DFT results

r2SCAN gives the N_Te–Vac_Te pair in zinc blende ZnTe (charge +1, Cs symmetry, atom: the defect's N, with 4 Zn as neighbours) (remark: the structure may be metastable in r2SCAN; further local modes may be missing) a highest local vibrational mode (LVM) frequency with only this atom allowed to move of 547 cm^-1, a single-atom vibrational frequency along the axis of intermediate stiffness with all other atoms frozen of 498 cm^-1 and a single-atom vibrational frequency in the softest direction with all other atoms frozen of 456 cm^-1.

r2SCAN predicts that a F_O center in bromellite (beryllium oxide) (charge -1, Cs symmetry, atom: the defect's F, with 3 Be as neighbours) has a highest local vibrational mode (LVM) frequency with only this atom allowed to move of 607 cm^-1, a single-atom vibrational frequency along the axis of intermediate stiffness with all other atoms frozen of 354 cm^-1 and a single-atom vibrational frequency in the softest direction with all other atoms frozen of 294 cm^-1.